Task: estimate the transition-state theory on optB88-vdW//r2SCAN+rVV10 result for the reaction O-H* + MoO2Cl2 → O-MoO2Cl* + HCl at a full inhibitor layer of iodoethane (bound by EtI + H* → C2H5* + HI; 4.5 per nm²), less one molecule per cell, on a-Al₂O₃ with a surface OH coverage of 7.2 per nm² (1.11 nm² surface unit cell, gas-phase pressure of 10 Pa) (remark: not checked against measurements; one patch of a glass that a learned potential made; the slab has a lower form; with estimated vibrations).
Answer: log10 of the net rate per site in s⁻¹, ignoring competing reactions (250 °C) 3.4, log10 of the net rate per site in s⁻¹, ignoring competing reactions (400 °C) 2.5 and log10 of the net rate per site in s⁻¹, ignoring competing reactions (550 °C) 1.9

Q: What does transition-state theory on HSE06-D3(BJ)//r2SCAN+rVV10 give for the reaction [C5H15N2Si]* + Ru(tmm)(CO)3 → [C5H15N2Si]Ru(tmm)(CO)2* + CO (Ru(tmm)(CO)3 = tricarbonyl(trimethylenemethane)ruthenium) at a full inhibitor layer of tris(dimethylamino)(methyl)silane (bound by SiMe(NMe2)3 + H* → SiC5H15N2* + C2H7N; 1.4 per nm²), less one molecule per cell, on a-SiO₂ with a surface OH coverage of 4.1 per nm² (1.45 nm² surface unit cell, gas-phase pressure of 10 Pa) (remark: not checked against measurements; an unconfirmed saddle; one patch of a glass that a learned potential made; the slab has a lower form; with estimated vibrations)?
A: The log10 of the net rate per site in s⁻¹, ignoring competing reactions (150 °C) is -23.9, the log10 of the net rate per site in s⁻¹, ignoring competing reactions (250 °C) is -19.6 and the log10 of the net rate per site in s⁻¹, ignoring competing reactions (350 °C) is -16.6.

Task: estimate the transition-state theory on optB88-vdW//r2SCAN+rVV10 result for the reaction N-H* + HfI4 → N-HfI3* + HI at a full inhibitor layer of acetylacetone (enol) (bound by Hacac + NH2* → C5H7O2* + NH3; 3.4 per nm²) on a-Si₃N₄ slab terminated by NH₂ (4.3 nm⁻²) and NH (4.3 nm⁻²) (1.16 nm² surface unit cell, gas-phase pressure of 10 Pa) (remark: not checked against measurements; from a constrained structure, not a true saddle; its edge-sharing tetrahedra may be unusually reactive; one patch of a glass that a learned potential made; other bonds change too; the final products' energy is unknown; the slab has a lower form; with estimated vibrations).
Answer: log10 of the net rate per site in s⁻¹, ignoring competing reactions (150 °C) -54.3, log10 of the net rate per site in s⁻¹, ignoring competing reactions (250 °C) -42.8 and log10 of the net rate per site in s⁻¹, ignoring competing reactions (350 °C) -36.4

Q: What does transition-state theory on rev-vdW-DF2//r2SCAN+rVV10 give for the reaction [C4H11O3P]* + Ru(tmm)(CO)3 → [C4H11O3P]Ru(tmm)(CO)2* + CO (Ru(tmm)(CO)3 = tricarbonyl(trimethylenemethane)ruthenium) at a full inhibitor layer of butylphosphonic acid (bound by BuPO3H2 → PC4H10O3* + ½ H2; 5.7 per nm²), less one molecule per cell, on bare ruthenium(0001) (1.57 nm² surface unit cell, gas-phase pressure of 10 Pa) (remark: not checked against measurements; from a constrained structure, not a true saddle; the final products' energy is unknown; the reference layer relaxed to a lower form; with estimated vibrations)?
A: The log10 of the net rate per site in s⁻¹, ignoring competing reactions (150 °C) is -46.8, the log10 of the net rate per site in s⁻¹, ignoring competing reactions (250 °C) is -38.1 and the log10 of the net rate per site in s⁻¹, ignoring competing reactions (350 °C) is -32.2.